{"compound": "zero-bias junction of FE Hf0.5Zr0.5O2(001) (Pca2_1) with N-terminated TiN(111) on both sides", "system": "8 cation planes thick, ordered alloy, rock-salt TiN strained to fit the film, abrupt single-domain model, polarization counted from cubic fluorite", "method": "r²SCAN+rVV10", "remark": "not checked against measurements", "bulk value of the average out-of-plane cation–anion polar shift [Å]": 0.29}
{"compound": "wurtzite-type Al0.86B0.14N(0001) layer contacted on both sides by grounded MoSi2(110) electrodes", "system": "8 cation planes thick, ordered alloy with zigzag chains of the rarer cation, tetragonal MoSi2 strained to fit the film, abrupt single-domain model", "method": "r²SCAN+rVV10", "remark": "not checked against measurements", "bulk value of the average out-of-plane cation–anion polar shift [Å]": 0.56}
{"compound": "a shorted capacitor of polar (Pca21) Hf0.5Zr0.5O2 (111) between Ru(0001) electrodes", "system": "6 cation planes thick, ordered alloy, hcp Ru strained to fit the film, abrupt single-domain model, polarization counted from cubic fluorite, with Sr in place of all the outermost cations and 1 O removed for each outermost cation at its top interface, polarized away from the top interface, polarity named as it started", "method": "r²SCAN+rVV10", "remark": "not checked against measurements", "bulk value of the average out-of-plane cation–anion polar shift [Å]": 0.17}
{"compound": "short-circuited TiN(001)/PbZr0.5Ti0.5O3(001)/TiN(001) heterostructure with PbZr0.5Ti0.5O3 in the tetragonal P4mm phase", "system": "16 cation planes thick, ending in (Zr,Ti)O2 below and PbO above, ordered alloy, rock-salt TiN strained to fit the film, abrupt single-domain model, polarized toward the top interface", "method": "r²SCAN+rVV10", "remark": "not checked against measurements", "bulk value of the average out-of-plane cation–anion polar shift [Å]": 0.42}